Simulation summary

Compound; Space group; System; Method; Remark; Result
CALYO; I4mm, no. 107; -; r2SCAN meta-GGA; -; electronic permittivity by r2SCAN 3.81
Y3Ga2As2; R-3m; -; r2SCAN meta-GGA; -; "phonon-limited resistivity at 300 K along the best direction in r2SCAN 33.37 μΩ cm; ratio of the highest to the lowest resistivity by direction in r2SCAN 1.33; phonon-limited resistivity at 77 K by Ziman's formula in r2SCAN 5.90 μΩ cm; rise of the phonon-limited resistivity with temperature at 300 K in r2SCAN 0.36 % per K; Drude lifetime of the electrons at 300 K 14.6 fs; plasma energy in r2SCAN 3.03 eV"
NaNbTeS; P6_3mc, no. 186; -; HSE06 hybrid DFT; -; calculated least direct gap 1.48 eV
Sn2P2S6; R-3; -; r2SCAN+rVV10 with independent particles and r2SCAN+rVV10's gap, where absorption reaches 1 per μm; by direct transitions alone, 0.42 eV above the indirect gap; photon energy at which absorption reaches 1 per μm 2.08 eV
zinc tetracyanoplatinate; P4_2/mcm, no. 132; -; r2SCAN, of the electrons alone, at long wavelengths; -; "refractive index 1.637; birefringence 0.133"
Ra2BiNbO6; I4/m, no. 87; -; r2SCAN meta-GGA; -; calculated band gap 2.63 eV
vanadium antimonide; I4_1md, no. 109; ISPIN = 1; r2SCAN meta-GGA; -; volume 18.8 Å³/atom
YSeCl; P2_1/m, no. 11; -; r2SCAN+D4; -; volume 29.8 Å³/atom
NaNbN2; Pna2_1, no. 33; -; r2SCAN meta-GGA; -; electronic permittivity by r2SCAN 6.01
TlTmO2; R-3m, no. 166; -; r2SCAN meta-GGA; -; formation energy -2.65 eV/atom
Li10Hf2MoN8; P2_1/m, no. 11; -; r2SCAN meta-GGA; -; electronic permittivity by r2SCAN 5.56
CaCu2S2; P-3m1, no. 164; -; r2SCAN, quasi-harmonic to first order; -; "mean linear thermal expansion at 300 K by r2SCAN 20.6 10⁻⁶/K; mean Grüneisen parameter at 300 K by r2SCAN 2.23; thermal pressure coefficient at 300 K by r2SCAN 5.01 MPa/K"